When the (10-10) surface of RhPdAs (P-62m) (16.7 Å film) is calculated with HSE06, the calculated energy gap is 0.00 eV.

When a (11-20)-oriented surface of Li2PbF6 (P-31m, trigonal) (10.1 Å slab) is calculated with HSE06, the calculated energy gap is 2.20 eV.

We ran N12-SX on RbAlS2 (Ama2, orthorhombic) and found that its calculated energy gap is 4.34 eV.

We ran HSE06 on a (11-20)-oriented surface of RbMgSbBr6 (P312, trigonal) (14.1 Å slab) and found that its calculated energy gap is 3.73 eV.